Computed values

pyrochlore Lu2Ti2O7 in Fd-3m, -0.5% uniaxial strain along [001]; r2SCAN; volume per atom 11 Å3/atom
Ca4IrRhAg2N2 in I4/mmm; LDA; volume per atom 18 Å3/atom
Mo3IrRhAl3 in P3m1; r2SCAN+rVV10; computed band gap 0.0 eV
silicon(IV) selenide (SiSe2) in Ibam; PBEsol+D3(BJ) (remark: doubtful: it relaxed to a cell whose proportions differ from the given one's by over 8%); computed minimum direct band gap 1.487 eV